| Crystal | Space group | Case | Theory | Computed band gap [eV] |
|---|---|---|---|---|
| orthorhombic InGaS2Se | Cmc21 | -0.75% [010] uniaxial strain | rVV10 | 0.91 |